{"compound": "amorphous InGaZnO4", "system": "Zn atom (neighbours O at 1.90, 1.99, 1.99 and 2.00 Å; nearest metal Ga at 3.15 Å; 2.29 Å from the defect) at interstitial H (charge +1; as a hydroxyl; nearest metals Zn at 2.3 Å, Zn at 2.3 Å, Zn at 2.6 Å, Zn at 2.6 Å and In at 2.8 Å)", "method": "r2SCAN", "remark": "not checked against measurements; a learned potential made the glass; without the cell's charged background, about 0.2 eV higher per unit of positive charge; with the core hole its sign may differ", "initial-state Zn 1s binding-energy shift (relative to its element's mean in the defect-free film) [eV]": 0.00, "initial-state Zn 1s binding-energy shift (relative to the same atom without the defect) [eV]": 0.21}
{"compound": "amorphous In-Zn-O with In:Zn = 1:1", "system": "Zn atom (bonded to 3 O; to 4 O without the defect; 3.63 Å from the defect) at an O vacancy holding one H (charge -1; as H on metal; the missing O was bonded to 2 In and 1 Zn; nearest metals In at 1.9 Å, Zn at 2.1 Å, In at 2.2 Å, In at 3.2 Å and Zn at 3.6 Å)", "method": "r2SCAN", "remark": "not checked against measurements; a learned potential made the glass; the structure isn't a minimum in HSE06; it may ionize in a larger cell; metals trap two of the electrons, and in HSE06 such forms are almost never as stable as charge +1; without the cell's charged background, about 0.2 eV higher per unit of positive charge; with the core hole its sign may differ", "initial-state Zn 1s binding-energy shift (relative to its element's mean in the defect-free film) [eV]": 0.43, "initial-state Zn 1s binding-energy shift (relative to the same atom without the defect) [eV]": 0.06}
{"compound": "amorphous In-Zn-O with In:Zn = 1:3", "system": "Zn atom (bonded to 4 O; 2.40 Å from the defect) at an O vacancy (charge 0; the missing O was bonded to 1 In and 3 Zn; nearest metals Zn at 1.7 Å, In at 1.9 Å, Zn at 2.1 Å, Zn at 2.4 Å and Zn at 3.2 Å)", "method": "r2SCAN", "remark": "not checked against measurements; a learned potential made the glass; it may ionize in a larger cell; with the core hole its sign may differ", "initial-state Zn 1s binding-energy shift (relative to its element's mean in the defect-free film) [eV]": 0.25, "initial-state Zn 1s binding-energy shift (relative to the same atom without the defect) [eV]": 0.52}